Calculated properties

Compound & Space group & System & Functional & Remark & Result \\
\hline
SrCuGe & P6$_3$/mmc & - & PET-OMat-S (machine-learned potential) & - & enthalpy of formation -0.42 eV per atom \\
(11$\bar{2}$0) AlB$_3$P$_2$As$_2$ surface & P3m1 & 6.7 Å thick & GGA-PBEsol & - & ionisation energy 5.11 eV \\
Ba$_4$Sc$_2$TaSnO$_{12}$ & I4/mmm & - & GGA-PBEsol & - & calculated energy gap 0.00 eV \\
(311) Cu3Au-type TaIr$_3$ surface & - & 3.5 Å thick & DFT-LDA & doubtful: it includes the strain energy of another functional's geometry & surface energy 4.18 J m-2 \\